Simulation summary

compound, system, method, remark, result
gaseous Ni(OMe), name: methoxonickel, G0W0@ωB97X-D3(BJ)//ωB97X-D3(BJ), not checked against measurements, "ionization energy of occupied level 13, counted from the highest, degenerate levels grouped 14.0 eV; ionization energy of occupied level 14, counted from the highest, degenerate levels grouped 14.5 eV; ionization energy of occupied level 15, counted from the highest, degenerate levels grouped 14.6 eV; ionization energy of occupied level 16, counted from the highest, degenerate levels grouped 14.7 eV; ionization energy of occupied level 17, counted from the highest, degenerate levels grouped 14.8 eV; ionization energy of occupied level 18, counted from the highest, degenerate levels grouped 21.1 eV"
gaseous Sb(SiMe3), name: (trimethylsilyl)antimony, G0W0@ωB97X-D3(BJ)//ωB97X-D3(BJ), not checked against measurements, "ionization energy of occupied level 13, counted from the highest, degenerate levels grouped 22.1 eV; ionization energy of occupied level 14, counted from the highest, degenerate levels grouped 23.0 eV"
gaseous Mo(iPrCp)H2, name: dihydrido(isopropylcyclopentadienyl)molybdenum, G0W0@ωB97X-D3(BJ)//ωB97X-D3(BJ), not checked against measurements, "ionization energy of occupied level 13, counted from the highest, degenerate levels grouped 12.5 eV; ionization energy of occupied level 14, counted from the highest, degenerate levels grouped 13.4 eV; ionization energy of occupied level 15, counted from the highest, degenerate levels grouped 13.8 eV; ionization energy of occupied level 16, counted from the highest, degenerate levels grouped 13.8 eV; ionization energy of occupied level 17, counted from the highest, degenerate levels grouped 14.0 eV; ionization energy of occupied level 18, counted from the highest, degenerate levels grouped 14.4 eV"
gaseous InMe2(NH3), name: amminedimethylindium, G0W0@ωB97X-D3(BJ)//ωB97X-D3(BJ), not checked against measurements, "ionization energy of occupied level 13, counted from the highest, degenerate levels grouped 29.0 eV"
gaseous RhCp(NH3), name: ammine(cyclopentadienyl)rhodium, G0W0@ωB97X-D3(BJ)//ωB97X-D3(BJ), not checked against measurements, "ionization energy of occupied level 13, counted from the highest, degenerate levels grouped 13.5 eV; ionization energy of occupied level 14, counted from the highest, degenerate levels grouped 16.8 eV; ionization energy of occupied level 15, counted from the highest, degenerate levels grouped 17.4 eV; ionization energy of occupied level 16, counted from the highest, degenerate levels grouped 17.7 eV; ionization energy of occupied level 17, counted from the highest, degenerate levels grouped 21.7 eV; ionization energy of occupied level 18, counted from the highest, degenerate levels grouped 26.0 eV"
gaseous NbCl5(PH3), name: pentachloro(phosphine)niobium, G0W0@ωB97X-D3(BJ)//ωB97X-D3(BJ), not checked against measurements, "ionization energy of occupied level 13, counted from the highest, degenerate levels grouped 25.2 eV"
gaseous RhF2Cl, name: chlorodifluororhodium, G0W0@ωB97X-D3(BJ)//ωB97X-D3(BJ), not checked against measurements, "ionization energy of occupied level 13, counted from the highest, degenerate levels grouped 14.8 eV; ionization energy of occupied level 14, counted from the highest, degenerate levels grouped 15.3 eV; ionization energy of occupied level 15, counted from the highest, degenerate levels grouped 15.6 eV; ionization energy of occupied level 16, counted from the highest, degenerate levels grouped 15.6 eV; ionization energy of occupied level 17, counted from the highest, degenerate levels grouped 16.0 eV; ionization energy of occupied level 18, counted from the highest, degenerate levels grouped 16.9 eV"
gaseous FeF2(CO)2, name: dicarbonyldifluoroiron, G0W0@ωB97X-D3(BJ)//ωB97X-D3(BJ), not checked against measurements, "ionization energy of occupied level 13, counted from the highest, degenerate levels grouped 16.1 eV; ionization energy of occupied level 14, counted from the highest, degenerate levels grouped 16.6 eV; ionization energy of occupied level 15, counted from the highest, degenerate levels grouped 17.0 eV; ionization energy of occupied level 16, counted from the highest, degenerate levels grouped 17.2 eV; ionization energy of occupied level 17, counted from the highest, degenerate levels grouped 18.1 eV; ionization energy of occupied level 18, counted from the highest, degenerate levels grouped 21.0 eV"